Calculated properties

GGA-PBEsol run on a (100) superlattice of anatase TiO2 and ZrO2, 3 and 1 cation planes in turn, stress-free, space group P21/m, the ideal anatase cell's axes, single domain at 0 K and fixed strain (remark: the same calculation in r2SCAN+rVV10 missed its lab check) finished: isotropic average of the static dielectric tensor = 57.8, ε_⊥(ω = 0) normal to the layers = 75.6, ε_s along a = 76.0, zero-frequency dielectric constant for E ∥ b = 68.2, c-axis static dielectric constant = 29.3
r²SCAN+rVV10 run on adsorbate-free W(110), surface W atom (bonded to 10 W, and to I of the adsorbate; level with the adsorbate-free surface's top heavy atom; one of 2 alike) beside reacted HI (split into I (on W) and H (on W)), coverage 0.88 per nm² (remark: other products may be lower) finished: shortest W–W bond = 2.70 Å, W-W bond length (max) = 3.22 Å, W(surface)-I(adsorbate) bond distance = 2.83 Å
harmonic transition-state theory on optB88-vdW//rev-vdW-DF2 run on cyclo[C(CH(CH2)(CH3))CHCHC(CH3)CHCH](ads) + O(ads) → cyclo[C(C(CH2)(CH3))CHCHC(CH3)CHCH](ads) + OH(ads) on Ru(10-15) (remark: the same calculation in rev-vdW-DF2 missed its lab check on barriers; a lower path, on which other bonds change too, may exist) finished: base-10 logarithm of the per-site forward rate constant in s⁻¹ at 200 °C and unit coverages = -4.4, base-10 logarithm of the per-site forward rate constant in s⁻¹ at 300 °C and unit coverages = -1.4, base-10 logarithm of the per-site forward rate constant in s⁻¹ at 400 °C and unit coverages = 0.7, log10(k_rev/s⁻¹) at 300 °C, per site at unit coverages = -3.9
HSE run on interstitial H at the interface between SiO2 and Si0.5Ge0.5(001) strained to the Si lattice, 0.4 Å into the amorphous SiO2 from interface 2, bonded to 1 Si at charge +1, bonded to 1 Si at charge -1 (remark: one site in one model; shallow levels aren't counted; includes a wider rearrangement of the stack; its rebonding leaves an atom further out short of a bond; its depth differs with its charge) finished: equilibrium charge state with E_F = E_VBM of Si0.5Ge0.5 = 1 e, stable defect charge state at E_F = E_C of Si0.5Ge0.5 = -1 e
LAK ΔSCF on r²SCAN geometries run on amorphous Ga-Zn-O with Ga:Zn = 2:1, O atom (neighbours Ga at 1.77 Å (which has 4 O), Ga at 1.85 Å (3 O), Zn at 2.20 Å (5 O); 3.14 Å from the defect) at an O vacancy (charge 0; the missing O was bonded to 2 Ga and 2 Zn; nearest metals Ga at 1.6 Å, Ga at 1.8 Å, Zn at 2.5 Å, Zn at 2.6 Å and Zn at 2.8 Å) (remark: not checked against measurements; a learned potential made the glass) finished: O 1s core-level shift (CLS) from the mean O binding energy in the pristine film = -1.02 eV
r²SCAN+rVV10 run on amorphous Al2SiO5, one Kr atom, at one cell's bottleneck, in a ring of 3 Al, 3 Si and 6 O atoms, centred 2.19 Å from the nearest atom of the undisturbed glass, closest contact Kr to O 2.56 Å (remark: a learned potential made the glass; bonds of the glass change) finished: jump length across the barrier = 6.4 Å, maximum host-atom displacement between the endpoints of the migration step = 1.1 Å, ΔE‡ for that one hop from the shallower to the deeper site (coarser settings) = 0.62 eV, barrier height of that single hop above the lower of its two minima, at coarser numerical settings = 2.38 eV
HSE run on rhombohedral Bi2Te3, N dopant on a Te site, on the 6c site with 3 Bi + 2 Te neighbours at a mean 3.36 Å finished: nearest-neighbour N–Bi distance, charge state -1 = 2.23 Å, nitrogen displacement from the lattice site in the -1 charge state = 0.97 Å
HSE06-D3(BJ)//r²SCAN+rVV10 run on (2×1)-reconstructed Si(001) slab with the remaining surface sites capped by H atoms, reaction Sb(CH3)3(g) → Sb(CH3)2* + CH3* (dissociative adsorption) at the two atoms of one dimer (bare Si and bare Si), 2.36 nm² cell (remark: its k-points omit Γ, so the gap may be too wide) finished: calculated E_LUMO − E_HOMO of the thin slab before the step (surface states counted) = 1.56 eV, energy of the slab's highest occupied state with respect to vacuum prior to reaction = -5.34 eV, E_LUMO of the slab vs. vacuum (before the step) = -3.78 eV, calculated electronic gap of the thin slab model with its surface states in the TS structure = 1.79 eV, calculated band gap E_g of the thin slab with its surface states in the product-adsorbed configuration = 2.40 eV
ωB97M-V//ωB97X-D3(BJ) run on gaseous Co(tmeda)(OOH)Cl, tmeda: tetramethylethylenediamine finished: ground-state spin multiplicity (2S+1) = 4
transition-state theory on r²SCAN+rVV10 run on fluorinated bixbyite Y2O3(111), with 9.3 F per nm², etch step *YF3 + HF(g) → *YF3-F + H (on 1 O), where F is shared with Y (HF splitting its H-F bond), 1.94 nm² cell (remark: not checked against measurements; the surface has many forms, and lower ones may exist) finished: log10 of the rate of passage through the TS in s⁻¹ per free site from the gas-phase reactant at 1 Torr and 250 °C = 1.5, log10 of the rate of passage through the TS in s⁻¹ per free site from the gas-phase reactant at 1 Torr and 600 °C = 2.1, log₁₀[k(25 °C)/s⁻¹] for reaction from the adsorbed complex = -3.8, log₁₀[k(250 °C)/s⁻¹] for reaction from the adsorbed complex = 3.3, log₁₀[k(600 °C)/s⁻¹] for reaction from the adsorbed complex = 7.2
r²SCAN on HSE06 geometries run on beta-Si3N4 (space group P63/m), Hg on Si's site, charge -1, spin 1/2, about Cs symmetry, nucleus: N with 3 Si at 1.73 to 1.74 Å, 2.58 Å from the atom with the most spin finished: quadrupolar coupling constant C_Q for nitrogen-14 = -1.79 MHz, Voronoi atomic spin population ρ = 0.081 electrons
r²SCAN run on NbN (space group Fm-3m), in compression along [111], other stresses relaxed (remark: in r2SCAN the structure is unstable, or nearly so, even before it's strained) finished: shortest Nb–N bond length at peak stress among bonds present in the unstrained crystal = 2.21 Å, largest separation of initially neighbouring niobium and nitrogen atoms at the highest stress reached = 2.21 Å